DFT results

| formula | method | remark | result |
|---|---|---|---|
| GaTe/HfS$_3$ heterobilayer | HSE06 with r²SCAN's spin-orbit shift | - | computed E$_g$(HfS$_3$) 1.937 eV; computed E$_g$(GaTe) 2.105 eV |
| a-Ta$_2$O$_5$ on 1L-MoTe$_2$ | r²SCAN with hybrid band edges | a learned potential made the glass; this method failed its lab check | conduction-edge offset (barrier for electrons) 0.472 eV; valence-edge offset (barrier for holes) 3.834 eV |